[RPBE] W substituting for Cu at the (101)[010] symmetric tilt grain boundary in θ-CuAl2, number of solute atoms per unit GB area = 1.08 nm⁻² (remark: not checked against measurements; a lower structure of the clean boundary exists): E_seg at the most stable site vs. the same site type in bulk CuAl2 (negative if bound) = -0.11 eV